First-principles data

Formula & Case & Method & Remark & min. d(H···O), H-bond with surface O-H as the donor [angstrom] & Largest change in d(C–O) from the free to the adsorbed molecule [angstrom] & Largest change in C-C bond length on adsorption [angstrom] & Largest change in d(C–H) from the free to the adsorbed molecule [angstrom] \\
\hline
butanal adsorbed on α-cristobalite SiO2(101) with 2.4 OSiMe3 and 2.4 OH per nm² & not dissociated, surface concentration 0.61E14 cm-2 & r2SCAN+rVV10 & distant slab atoms move, so it may depend on the cell's size; one of several forms of this termination; at best metastable, as a reacted form is lower in r2SCAN+rVV10 & 1.69 & 0.015 & 0.013 & -0.010 \\